DFT results

Q: What does r²SCAN+DMFT at 600 K with no U on the anions, paramagnetic, at long wavelengths give for rhombohedral V$_3$TaO$_6$ in R3 (double counting: following, bands: r2scan, kelvin: 600, wavelength: 633) (remark: with a gap that is probably too wide)?
A: The static electronic refractive index (DFT+DMFT) is 2.58.

Q: What does r²SCAN+DMFT at 600 K with no U on the anions, paramagnetic, at long wavelengths give for trigonal V$_3$Nb$_6$O$_{11}$ in P-3m1 (double counting: following, bands: r2scan, kelvin: 600, wavelength: 633)?
A: The static electronic refractive index (DFT+DMFT) is 3.31.